Calculated properties

We ran DFT-r2SCAN on the In$_{4}$GaP$_{3}$As$_{2}$(100) surface in #44 (t$_{film}$ = 6.2 Å) and found that its surface energy is 0.7 J/m2.

We ran DFT-r2SCAN on ScSnO$_{2}$ in #166 and found that its lattice constant a is 3.204 Å and its lattice constant c is 20.07 Å.

When the Mg$_{5}$STe$_{4}$(100) surface in #119 (t$_{film}$ = 9.0 Å) is calculated with DFT-HSE06 (remark: doubtful: the cells may differ in a second way, such as a distortion that only some of them made, so their differences needn't come from the stated change), the ionization energy is 6.3 eV.

When a neutral vanadium-on-strontium antisite in SrAgVO$_{4}$ in #11 (supercell size: 28 atoms, reference: pure elements) is calculated with DFT-PBEsol, the formation energy is 3.9 eV.

When the Zr$_{2}$IrZn(010) surface in #11 (t$_{film}$ = 8.6 Å) is calculated with DFT-PBEsol, the surface energy is 1.9 J/m2.

We ran DFT-HSE06 on the Ni$_{Pt}$ defect in BaPtP$_{2}$ in #10 (site fraction 1/8) and found that its density of states within about 0.4 eV of the Fermi level is 0.075 states/eV per atom.

We ran r2SCAN-L on a neutral Pa vacancy in Pa3P4 in I-43d (28-atom cell) and found that its density of states within about 0.4 eV of the Fermi level is 1.282 states/eV per atom.

When the (110) surface of Mg4La5Al in P4/mmm (8.2 Å film) is calculated with BLYP (remark: doubtful: it includes the strain energy of another functional's geometry), the surface energy is 0.7 J/m2.